When CoZnSe2 (space group Cm) is calculated with DFT-PBEsol, the net magnetic moment is 0.00 μB/atom.

When VS2 (space group P63mc) (on the lattice of SnS2) is calculated with DFT (LDA), the net magnetic moment is 0.35 μB/atom.

When ordered VSe0.25Te1.75 (space group P3m1) is calculated with optB88-vdW, the net magnetic moment is 0.30 μB/atom.

We ran HSE03 on SnVGe2 (space group P-4m2) (on the lattice of SnSiGe2) and found that its net magnetic moment is 0.25 μB/atom.

We ran DFT-PBE on α-MnSO4 and found that its net magnetic moment is 0.83 μB/atom.

We ran PBE+U on GdMoO4Br (space group P-1) and found that its net magnetic moment is 1.00 μB/atom.

We ran DFT-PBEsol on Fe2CoCu (space group Pmmm) and found that its net magnetic moment is 1.57 μB/atom.

When MgCuO2 (space group P3m1) (38% unlike-species pairs, P3m1 ordering) is calculated with DFT-PBEsol, the net magnetic moment is 0.12 μB/atom.

We ran DFT (r2SCAN) on K3NiSi2O7 (space group P63/mmc) and found that its net magnetic moment is 0.23 μB/atom.

We ran DFT-PBEsol on VTa2NbO8 (space group Pmmm) and found that its net magnetic moment is 0.20 μB/atom.

We ran LDA (VWN) on Ag2CoAl (space group P3m1) (external pressure of 2.5 GPa) and found that its net magnetic moment is 0.26 μB/atom.

When NaMn4O8 (space group R-3m) is calculated with DFT-PBEsol, the net magnetic moment is 0.85 μB/atom.

When W3ReS5Se3 (space group P3m1) is calculated with r2SCAN+D3(BJ)-ATM, the net magnetic moment is 0.06 μB/atom.

When CrTiCN (space group Cm) (+0.75% biaxial strain in the (001) plane) is calculated with DFT (LDA), the net magnetic moment is 0.00 μB/atom.

We ran DFT (r2SCAN) on Cs6TiVO7 (space group Pc) and found that its net magnetic moment is 0.07 μB/atom.

We ran DFT (r2SCAN) on MnFeAs2O7 (space group C2) and found that its net magnetic moment is 0.00 μB/atom.

When Na2ZnMnO4 (space group P-6m2) is calculated with DFT-PBE, the net magnetic moment is 0.36 μB/atom.

We ran DFT-PBE on Fe9PtSn2 (space group Cmmm) and found that its net magnetic moment is 1.75 μB/atom.

We ran DFT (r2SCAN) on SrCaCo4O8 (space group Imm2) and found that its net magnetic moment is 0.00 μB/atom.

When Na2Mn5O10 (space group P-1) is calculated with DFT (r2SCAN), the net magnetic moment is 1.00 μB/atom.

We ran DFT-PBE on Sr2RuZrO6 (space group P4/mmm) (remark: doubtful) and found that its net magnetic moment is 0.21 μB/atom.

We ran DFT (LDA) on Ti2Pb3C3Sn2 (space group R3m) (remark: doubtful) and found that its net magnetic moment is 0.13 μB/atom.

When YFe4Sn4Ge2 (space group I-42m) is calculated with DFT-PBE, the net magnetic moment is 0.00 μB/atom.

We ran MS2 on a 2D slab of CoBr2 (strained +3% along both in-plane axes) and found that its net magnetic moment is 1.00 μB/atom.